DFT results

[RPBE//rev-vdW-DF2] overall deposition reaction WF6(g) + 2 (CH3)2NNH2(g) → W(s) + 2 CH3NCH2(g) + N2(g) + 6 HF(g) (remark: this method missed its lab check, putting depositions too far uphill): electronic contribution to the reaction energy = 2.90 eV, Gibbs free energy of reaction at 200 °C and 1 bar partial pressure of each gas = -1.77 eV, Gibbs free energy of reaction at 300 °C and 1 bar partial pressure of each gas = -2.65 eV, Gibbs free energy of reaction at 400 °C and 1 bar partial pressure of each gas = -3.54 eV
[r2SCAN+rVV10//rev-vdW-DF2] reaction Cu(hfac)2(g) + 11 H2O2(g) → Cu(s) + 10 CO2(g) + 6 H2O(g) + 12 HF(g), hfac: hexafluoroacetylacetonate (remark: this method missed its lab check, putting depositions too far uphill): electronic contribution to the reaction energy = -38.60 eV, Gibbs free energy of reaction at 200 °C and 1 bar partial pressure of each gas = -50.08 eV, Gibbs free energy of reaction at 300 °C and 1 bar partial pressure of each gas = -52.31 eV, Gibbs free energy of reaction at 400 °C and 1 bar partial pressure of each gas = -54.53 eV
[RPBE//rev-vdW-DF2] reaction Ni(EtCp)2(g) + 5 CH3CH(CH3)OH(g) → Ni(s) + 5 CH3C(CH3)O(g) + 7 C2H4(g) (remark: this method missed its lab check, putting depositions too far uphill): electronic contribution to the reaction energy = 2.92 eV, Gibbs free energy of reaction at 200 °C and 1 bar partial pressure of each gas = -2.87 eV, Gibbs free energy of reaction at 300 °C and 1 bar partial pressure of each gas = -3.92 eV, Gibbs free energy of reaction at 400 °C and 1 bar partial pressure of each gas = -4.96 eV
[r2SCAN+rVV10//rev-vdW-DF2] the reaction MoO2Br2(g) + 5 SiH2I2(g) → MoSi2(s) + SiBr2(g) + 2 SiO(g) + 5/2 H2(g) + 5 HI(g) + 5 I(g) (remark: this method missed its lab check, putting depositions too far uphill): electronic contribution to the reaction energy = 14.67 eV, Gibbs free energy of reaction at 200 °C and 1 bar partial pressure of each gas = 9.16 eV, Gibbs free energy of reaction at 300 °C and 1 bar partial pressure of each gas = 8.08 eV, Gibbs free energy of reaction at 400 °C and 1 bar partial pressure of each gas = 7.01 eV
[RPBE//rev-vdW-DF2] reaction Ir(hfac)(CO)2(g) + 15/2 N2O(g) → Ir(s) + 5/2 CF2O(g) + 9/2 CO2(g) + 15/2 N2(g) + HF(g), hfac: hexafluoroacetylacetonate (remark: this method missed its lab check, putting depositions too far uphill): electronic contribution to the reaction energy = -19.68 eV, Gibbs free energy of reaction at 200 °C and 1 bar partial pressure of each gas = -25.19 eV, Gibbs free energy of reaction at 300 °C and 1 bar partial pressure of each gas = -26.23 eV, Gibbs free energy of reaction at 400 °C and 1 bar partial pressure of each gas = -27.29 eV
[rev-vdW-DF2] reaction Co(iPr-amd)2(g) + 12 HCOOH(g) → Co(s) + 4 HCN(g) + 24 CO(g) + 27 H2(g), iPr-amd: N,N'-diisopropylacetamidinate (remark: this method missed its lab check, putting depositions too far uphill): electronic contribution to the reaction energy = 40.01 eV, Gibbs free energy of reaction at 200 °C and 1 bar partial pressure of each gas = 5.07 eV, Gibbs free energy of reaction at 300 °C and 1 bar partial pressure of each gas = -0.74 eV, Gibbs free energy of reaction at 400 °C and 1 bar partial pressure of each gas = -6.59 eV